Computed values

Crystal & Space group & Case & Theory & Remark & Result \\
\hline
diamond cubic Si & Fd-3m & Ga on Si's site next to a vacancy of Si, charge 0, spin 1/2, about Cs symmetry, nucleus: Si with 4 Si at 2.36 Å, 5.92 Å from the atom with the most spin & hybrid DFT (HSE06) & - & net spin on the atom (in its Voronoi cell) 0.013 electrons; net s spin on the atom (in its PAW sphere) 0.001 electrons; net p spin on the atom (in its PAW sphere) 0.004 electrons \\
α-quartz silicon dioxide & P3221, trigonal & vanadium-on-Si substitution, charge -1, spin 1, about C2 symmetry, nucleus: V with 4 O at 1.86 Å, part of the defect and with the most spin & DD-PBE0 on HSE06 geometries & - & net spin on the atom (in its Voronoi cell) 1.834 electrons \\
3C-silicon carbide & F-43m, cubic & C interstitial (C_{i}), 3C polytype, charge +1, spin 1/2, about D2 symmetry, nucleus: Si with 4 C at 1.86 to 1.89 Å, 4.4 Å from the atom with the most spin, mean of 4 alike & hybrid DFT (HSE06) & - & net spin on the atom (in its Voronoi cell) 0.010 electrons; net s spin on the atom (in its PAW sphere) 0.002 electrons; net p spin on the atom (in its PAW sphere) 0.004 electrons; net d spin on the atom (in its PAW sphere) 0.001 electrons \\
ferroelectric orthorhombic hafnium dioxide & - & Al-on-Hf substitution (Al_{Hf}), charge 0, spin 1/2, about C1 symmetry, nucleus: Hf with 7 O at 2.04 to 2.27 Å, 3.69 Å from the atom with the most spin & PBEsol on HSE06 geometries & a lower, rearranged state exists; the electron may be partly the host's own & net spin on the atom (in its Voronoi cell) -0.001 electrons \\
β-silicon nitride & - & C interstitial (C_{i}), charge -1, spin 1/2, about Cs symmetry, nucleus: Si with 3 N at 1.72 to 1.74 Å and 1 C at 1.85 Å, 2.52 Å from the atom with the most spin, mean of 2 alike & r²SCAN on HSE06 geometries & - & net spin on the atom (in its Voronoi cell) 0.031 electrons \\